First-principles data

formula, system, functional, remark, Pt 4f core-level shift relative to the same atom in the defect-free structure [eV], "Pt 4f binding-energy shift excluding final-state screening, vs. the same atom with no defect [eV]", final-state term of ΔEB(Pt 4f) relative to the same atom in the defect-free model [eV]
monoclinic HfO2(010) with platinum(111) top and bottom electrodes, Pt atom (bonded to 1 O at 2.00 Å and 9 Pt at 2.70 to 2.96 Å; bonded to the added O; in the electrode's outer plane) at interstitial O (1.9 Å into the monoclinic HfO2(010) from the electrode's outer plane) in a stack, PBEsol ΔSCF on r2SCAN geometries, atoms' shifts narrowly missed their lab check; one small model of the interface, 0.61, 0.81, -0.20